| crystal | case | functional | remark | E_final − E_initial (relaxed slab + outgoing species at rest vs. untouched slab + free projectile) [eV] |
|---|---|---|---|---|
| bare (-111)-oriented monoclinic HfO2 surface | one impact of a neutral 35 eV Ar atom, incident along the normal, aimed at a point 0.1 Å from the highest atom, which is O, on a line that passes 0.10 Å from O at the top and 1.82 Å from Hf 0.9 Å below the top, slab at 0 K | PBEsol on r²SCAN geometries | not checked against measurements; one trajectory, not a mean | 1.30 |
| uncovered W(100) substrate | one impact of a neutral 15 eV He atom, incident along the normal, on a line that passes 1.46 Å from W at the top and 1.59 Å from W at the top, slab at 0 K | RPBE on r²SCAN geometries | not checked against measurements; one trajectory, not a mean; too near zero to tell its sign | 0.01 |
| bare Si(100), with buckled dimers (p(2×2)) | one impact of a neutral 50 eV Ar atom, incident at 55° from the normal, on a line that passes 0.80 Å from Si at the top and 1.31 Å from Si 1.4 Å below the top, slab at 0 K | RPBE on r²SCAN geometries | not checked against measurements; one trajectory, not a mean | 5.13 |
| bare Si0.5Ge0.5(100), with buckled dimers (p(2×2)) | one impact of a neutral 25 eV Ar atom, incident along the normal, aimed at a point 0.1 Å from the middle of the widest gap between the top atoms, on a line that passes 0.51 Å from Ge 2.9 Å below the top and 1.52 Å from Ge 4.3 Å below the top, slab at 0 K | RPBE on r²SCAN geometries | not checked against measurements; one trajectory, not a mean; too near zero to tell its sign | 0.05 |
| uncovered Cu(111) substrate | one impact of a neutral 50 eV Ar atom, incident along the normal, on a line that passes 0.71 Å from Cu at the top and 1.90 Å from Cu at the top, slab at 0 K | RPBE on r²SCAN geometries | not checked against measurements; one trajectory, not a mean | 1.13 |
| rearranged form of amorphous SiO2 with F | one impact of a neutral 35 eV Ar atom, incident along the normal, on a line that passes 0.56 Å from F 1.4 Å below the top and 0.92 Å from Si 2.3 Å below the top, slab at 0 K | r²SCAN | not checked against measurements; one trajectory, not a mean; a learned potential made the glass | 10.51 |
| F- and NH-containing amorphous Si3N4 after atomic rearrangement | one impact of a neutral 25 eV Ar atom, incident along the normal, aimed at a point 0.1 Å from the highest Si atom, on a line that passes 0.69 Å from F 0.6 Å above the top and 0.10 Å from Si 0.8 Å below the top, slab at 0 K | r²SCAN+rVV10 on r²SCAN geometries | not checked against measurements; one trajectory, not a mean; a learned potential made the glass | 3.60 |